First-principles data

Task: estimate the r²SCAN + harmonic transition-state theory result for an O vacancy near the interface of Si4O5N2 on Si(001) (0.3 Å into the amorphous Si4O5N2 from interface 1, total charge 0, reaction: Si-Si + H2S → Si-SH + H-Si) (remark: one path at one site in one model; only H's modes are counted; no tunnelling; not checked against measurements).
Answer: k$_f$,H/k$_f$,D at 125 °C 3.0, k$_f$,H/k$_f$,D at 400 °C 2.1, reverse H/D kinetic isotope effect at 125 °C 2.4 and reverse H/D kinetic isotope effect at 400 °C 1.8